Calculations on ZrNi3Be2(221) surface (space group Cmmm) (no spin) with DFT (LDA) yield a work function of 4.45 eV.

With a dielectric-dependent hybrid+SOC, we obtain for β-Al0.5In0.25Ga1.25O3/β-Al1.5In0.25Ga0.25O3 on β-Al1.5In0.25Ga0.25O3(010) a band offset CBM(β-Al1.5In0.25Ga0.25O3) − CBM(β-Al0.5In0.25Ga1.25O3) of 0.785 eV, a calculated energy gap of β-Al0.5In0.25Ga1.25O3 of 5.23 eV and a calculated energy gap of β-Al1.5In0.25Ga0.25O3 of 6.36 eV.